First-principles data

Crystal; Symmetry; Case; Functional; Remark; Result
Hf4C3N; P4/mmm; -; GGA-PBEsol; -; computed bandgap 0.00 eV
Ca2Ru3O8 (calcium ruthenium oxide); P1, triclinic; -; SCAN; -; maximum site-projected spin moment 1.513 μ_B
BaGaAlTe4 (barium gallium aluminum telluride); P4/nbm, tetragonal; (100) surface, 4.2 Å film; BEEF-vdW; -; valence band maximum below the vacuum level 5.43 eV
Ni7Si; Fm-3m; neutral C interstitial, 32-atom cell, Ni-rich; LDA; doubtful: it includes the strain energy of another functional's geometry; formation enthalpy 1.02 eV
NbMo3Se6Te2; P3m1; I substituting for Te (site 1 of 2), 1 in 8; r²SCAN-L; doubtful: it includes the strain energy of another functional's geometry; energy of substitution 0.98 eV
MgSc5N6 (magnesium scandium nitride); C2/m, monoclinic; -; r²SCAN; -; "length of lattice vector a 5.495 Å; b-axis lattice constant 9.514 Å; lattice parameter c 5.493 Å; density 4.088 g/cm3; average nearest-neighbor distance ⟨dNN⟩ 2.220 Å; conventional unit-cell parameter β 109.5 degrees"
ruthenium oxide; C2/m, monoclinic; N on the O site (site 1 of 3), 1 in 24; GGA-PBEsol; -; average DOS within approximately ±0.4 eV of the Fermi level 0.656 states/eV per atom
aluminium niobate; P2/c, monoclinic; neutral Al monovacancy, 48-atom cell; GGA-PBEsol; -; "net μ_spin per cell 3 μ_B; maximum site-projected spin moment 0.239 μ_B"